Simulation summary

| compound | symmetry | system | functional | remark | result |
|---|---|---|---|---|---|
| Y3Si2I | P-3m1 | (11-20) surface, 6.2 Å film | DFT-PBEsol | - | mean nearest-neighbor separation 2.839 Å; geometric slab thickness excluding atomic radii 4.422 Å; closest atom–atom distance 2.694 Å |
| FeCrB₂(0 1 0) | #26 | 4.1 Å film | DFT-PBEsol | doubtful | mean nearest-neighbor separation 1.853 Å; geometric slab thickness excluding atomic radii 2.920 Å; closest atom–atom distance 1.646 Å |
| TaCr2 | P63/mmc | (10-10) surface, 4.2 Å film | DFT-PBEsol | doubtful | mean nearest-neighbor separation 2.365 Å; geometric slab thickness excluding atomic radii 2.460 Å; closest atom–atom distance 2.145 Å |
| Hf₂CO(10-10) | #166 | 3.7 Å film | DFT-PBEsol | - | mean nearest-neighbor separation 2.092 Å; geometric slab thickness excluding atomic radii 3.845 Å; closest atom–atom distance 1.988 Å |
| MnP-type NiGe(0 1 0) | - | 7.0 Å film | DFT-PBE | - | mean nearest-neighbor separation 2.348 Å; geometric slab thickness excluding atomic radii 5.251 Å; closest atom–atom distance 2.334 Å |
| CdZnSe2 | R3m | (11-20) surface, 8.3 Å film | DFT-PBEsol | - | mean nearest-neighbor separation 2.454 Å; geometric slab thickness excluding atomic radii 6.944 Å; closest atom–atom distance 2.386 Å |
| FeB(0 0 1) | #63 | 7.4 Å film | DFT-PBE | - | mean nearest-neighbor separation 1.940 Å; geometric slab thickness excluding atomic radii 5.808 Å; closest atom–atom distance 1.777 Å |
| SnZnS₂ | #160 | isolated sheet, 4 layers | rev-vdW-DF2 | - | mean nearest-neighbor separation 2.441 Å; separation of the outermost nuclei along the surface normal 28.05 Å; average interlayer distance d 7.762 Å |
| ZnAg₄MgLi₂(10-10) | #166 | 6.6 Å film | DFT-PBE | - | mean nearest-neighbor separation 2.681 Å; geometric slab thickness excluding atomic radii 5.849 Å; closest atom–atom distance 2.535 Å |
| zinc blende AlSb(1 1 0) | - | 13.1 Å film | DFT-r2SCAN | - | mean nearest-neighbor separation 2.663 Å; geometric slab thickness excluding atomic radii 11.46 Å; closest atom–atom distance 2.645 Å |
| WMoN₂(11-20) | #187 | 5.7 Å film | DFT-r2SCAN | - | mean nearest-neighbor separation 2.088 Å; geometric slab thickness excluding atomic radii 4.138 Å; closest atom–atom distance 2.050 Å |
| Al₄NiIr₂Ru(10-10) | #166 | 6.0 Å film | DFT-PBEsol | - | mean nearest-neighbor separation 2.464 Å; geometric slab thickness excluding atomic radii 4.825 Å; closest atom–atom distance 2.295 Å |
| Sc3InN4 | P4/mmm | (110) surface, 6.8 Å film | DFT-PBE | - | mean nearest-neighbor separation 2.214 Å; geometric slab thickness excluding atomic radii 4.690 Å; closest atom–atom distance 2.166 Å |
| RhPtO4 | Cmmm | (010) surface, 12.9 Å film | DFT-PBE | - | mean nearest-neighbor separation 1.981 Å; geometric slab thickness excluding atomic radii 12.24 Å; closest atom–atom distance 1.939 Å |
| Mn2AuAl | Pmmm | (110) surface, 9.0 Å film | DFT-PBEsol | - | mean nearest-neighbor separation 2.639 Å; geometric slab thickness excluding atomic radii 6.888 Å; closest atom–atom distance 2.594 Å |
| Ta₂O₅(0 1 0) | #59 | 13.0 Å film | DFT-PBEsol | doubtful: the cell's symmetry or starting geometry may have kept it from a lower structure | mean nearest-neighbor separation 1.927 Å |
| TiHf₃O₈(0 1 0) | #71 | 10.1 Å film | DFT-PBEsol | - | mean nearest-neighbor separation 1.955 Å; geometric slab thickness excluding atomic radii 9.370 Å; closest atom–atom distance 1.847 Å |
| NbTiGe₂Si₂(1 0 0) | #5 | 4.3 Å film | DFT-PBEsol | - | mean nearest-neighbor separation 2.589 Å; geometric slab thickness excluding atomic radii 3.027 Å; closest atom–atom distance 2.568 Å |
| NbTaSb₂(1 0 0) | #44 | 9.2 Å film | DFT-PBEsol | - | mean nearest-neighbor separation 2.757 Å; geometric slab thickness excluding atomic radii 7.819 Å; closest atom–atom distance 2.599 Å |
| CuAu-type BiNa(1 1 0) | - | 12.0 Å film | DFT-PBEsol | - | mean nearest-neighbor separation 3.326 Å; geometric slab thickness excluding atomic radii 10.20 Å; closest atom–atom distance 3.237 Å |
| NiRuSi₄(1 0 1) | #123 | 9.5 Å film | DFT-PBEsol | - | mean nearest-neighbor separation 2.329 Å; geometric slab thickness excluding atomic radii 7.713 Å; closest atom–atom distance 2.277 Å |
| MoWS₂Se₂ | #8 | isolated sheet, 2 layers | PBE+D3(BJ) | - | mean nearest-neighbor separation 2.446 Å; separation of the outermost nuclei along the surface normal 9.652 Å; average interlayer distance d 6.258 Å |
| ZnSrO₂(0 0 1) | #62 | 16.9 Å film | DFT-PBEsol | - | mean nearest-neighbor separation 2.075 Å; geometric slab thickness excluding atomic radii 15.58 Å; closest atom–atom distance 1.871 Å |
| L12 PtFe₃(1 1 1) | - | 4.2 Å film | DFT-PBEsol | - | mean nearest-neighbor separation 2.556 Å; geometric slab thickness excluding atomic radii 2.119 Å; closest atom–atom distance 2.544 Å |
| FeNiB2 | Amm2 | (010) surface, 7.1 Å film | DFT-PBEsol | - | mean nearest-neighbor separation 1.925 Å; geometric slab thickness excluding atomic radii 5.680 Å; closest atom–atom distance 1.751 Å |
| 1T-HfS₂ | - | isolated sheet, 2 layers | PBE+D3(BJ) | - | mean nearest-neighbor separation 2.538 Å; separation of the outermost nuclei along the surface normal 8.698 Å; average interlayer distance d 5.789 Å |
| L10 FeNi(1 0 1) | #123 | 12.1 Å film | DFT-PBEsol | - | mean nearest-neighbor separation 2.447 Å; geometric slab thickness excluding atomic radii 10.08 Å; closest atom–atom distance 2.433 Å |
| CuAu₂Pt₃ | - | film, in (100) orientation,, about 9 Å thick (on the ordered crystal's own axes), with Ni for the outermost Au | DFT-PBE | - | mean nearest-neighbor separation 2.559 Å; separation of the outermost nuclei along the surface normal 6.648 Å; nearest-neighbor distance between a substituted site and the rest of the film 2.459 Å |
| LiFeAs | P4/nmm | (100) surface, 7.6 Å film | DFT-PBE | - | mean nearest-neighbor separation 2.411 Å; geometric slab thickness excluding atomic radii 5.878 Å; closest atom–atom distance 2.311 Å |
| B1 PbS(1 1 0) | - | 10.4 Å film | DFT-PBEsol | - | mean nearest-neighbor separation 2.835 Å; geometric slab thickness excluding atomic radii 8.148 Å; closest atom–atom distance 2.800 Å |
| Al₄P₂AsSb(11-20) | #160 | 6.1 Å film | DFT-r2SCAN | - | mean nearest-neighbor separation 2.392 Å; geometric slab thickness excluding atomic radii 4.970 Å; closest atom–atom distance 2.314 Å |
| ω-Zr | P6/mmm | (0001) surface, 11.5 Å film | DFT-PBE | - | mean nearest-neighbor separation 2.992 Å; geometric slab thickness excluding atomic radii 9.085 Å; closest atom–atom distance 2.912 Å |